Simulation summary

Compound & Case & Functional & Zr-Cl bond length (bond that breaks during the reaction) [Å] & Zr-Cl Mayer bond order (bond broken by the reaction) & H-N bond length (bond that breaks during the reaction) [Å] & H-N Mayer bond order (bond broken by the reaction) & r(Zr–N) for the bond made in the reaction [Å] & MBO of the Zr–N bond that forms in the reaction \\
\hline
ZrCl$_{4}$···(CH$_{3}$)$_{3}$CNH$_{2}$ reactant complex on the gas-phase protonolysis pathway to Zr((CH$_{3}$)$_{3}$CNH)Cl$_{3}$ + HCl & singlet & ωB97X-D3(BJ) & 2.36 & 1.01 & 1.02 & 0.95 & 2.44 & 0.35 \\